## Heusler MnNi₂Sn in Fm3̄m
r2SCAN results
maximum local moment m_max: 3.84 μB
μ_0M_s: 0.95 T
unsigned degree of spin polarisation at EF: 22 %
E(lowest non-FM order) − E(FM): 83 meV per magnetic atom
experiment: saturation magnetisation = 0.754 T (full Heusler, approximate value)

## Ca₃FeO₈Si₂ in Pmc2₁
r2SCAN+U results
maximum local moment m_max: 3.48 μB
μ_0M_s: 0.00 T
E(lowest non-FM order) − E(FM): -1 meV per magnetic atom

## Ce₆O₁₂Pa in R3̄
r2SCAN results
remark: the magnetic order is undecided
maximum local moment m_max: 0.77 μB
μ_0M_s: 0.19 T
unsigned degree of spin polarisation at EF: 100 %
E(lowest non-FM order) − E(FM): 2 meV per magnetic atom

## NbO₄Ru in C2/m
r2SCAN results
remark: the magnetic order is undecided
maximum local moment m_max: 0.64 μB
μ_0M_s: 0.17 T
unsigned degree of spin polarisation at EF: 96 %
E(lowest non-FM order) − E(FM): -0.7 meV per magnetic atom

## inverse spinel nickel gallium oxide in Imma
r2SCAN results
maximum local moment m_max: 1.63 μB
μ_0M_s: 0.00 T
E(lowest non-FM order) − E(FM): -10 meV per magnetic atom

## La5In2Te2 in Cmce
r2SCAN+rVV10 results
remark: the magnetic order is undecided
maximum local moment m_max: 0.35 μB
μ_0M_s: 0.11 T
unsigned degree of spin polarisation at EF: 36 %
E(lowest non-FM order) − E(FM): 1 meV per magnetic atom

## Al₇Co₂Fe₂ in I4/mmm
r2SCAN results
remark: the magnetic order is undecided
maximum local moment m_max: 0.86 μB
μ_0M_s: 0.00 T
unsigned degree of spin polarisation at EF: 0.00 %
E(lowest non-FM order) − E(FM): -2 meV per magnetic atom

## La₂MgNi₉ in R3m
r2SCAN results
remark: the magnetic order is undecided
maximum local moment m_max: 0.36 μB
μ_0M_s: 0.14 T
unsigned degree of spin polarisation at EF: 48 %
E(lowest non-FM order) − E(FM): 2 meV per magnetic atom